Formula	Space group	Theory	Reflectivity for light of wavelength 450 nm [%]	Reflectivity for light of wavelength 550 nm [%]	Reflectivity for light of wavelength 633 nm [%]	Reflectivity for light of wavelength 650 nm [%]
SrGa2Al6	P4/mmm, tetragonal	r²SCAN	77	75	72	72
AsP2	C2/m, monoclinic	r2SCAN+rVV10	36	34	34	33
Sr3Au3Al2	Cmcm, orthorhombic	r²SCAN	53	58	64	64
Y4RhSn8	Pmm2, orthorhombic	r²SCAN	50	53	53	53
CaNi3Sn2	P63/mmc	r²SCAN	39	46	52	54
La4SbAsS2	P2/m, monoclinic	r2SCAN+rVV10	30	27	24	23
Sc4NiZn3	P4/mmm	r²SCAN	43	42	45	46
Sr2Sn2As2P	C2/m, monoclinic	r2SCAN+rVV10	38	36	34	34
RhPt2B	Pmmn	r²SCAN	52	59	66	67
SrNbO3	R-3c	r²SCAN	4	15	75	78
Cu9Al2Ge	P4/mmm, tetragonal	r²SCAN	49	59	78	79
CaRh5Sb2	Immm	r²SCAN	55	61	62	61